Crystal	System	Method	Remark	Result
the bcc Mo(110) / 45.2 O atoms per nm² / fcc Cu(111) junction	listed from the bottom up, matched at 11:14 surface cells, strained by up to 1.7%, each crystal's close-packed rows turned from the last one's by 4°	DFT-r2SCAN	an idealized interface; a lower structure may exist	mean Bader charge of the interlayer's O atoms -1.08 e; shortest O-Cu distance 1.90 Å; shortest O-Mo distance 1.76 Å
bcc molybdenum (110) junction with an approximately 14 Å thick melt-quenched MoO₂ film at the interface	lowest-energy of 3 small samples, layers listed bottom to top, close-packed rows parallel	DFT-r2SCAN	a learned potential made the glass	mean Bader charge of the interlayer's O atoms -1.13 e; mean Bader charge of the interlayer's Mo atoms 1.76 e
C11b MoSi₂(110)/C11b MoSi₂(110) interface containing 7.1 × 10¹⁴ O atoms/cm²	written bottom/top, parallel close-packed rows	DFT-r2SCAN	an idealized interface; a lower structure may exist	mean Bader charge of the interlayer's O atoms -1.70 e; shortest O-Si distance 1.59 Å; shortest O-Mo distance 2.11 Å
fcc Ir(001)/O (6.8 atoms/nm²)/fcc Ir(001) interface	written bottom/top, parallel close-packed rows	DFT-r2SCAN	an idealized interface	mean Bader charge of the interlayer's O atoms -0.83 e; shortest O-Ir distance 1.95 Å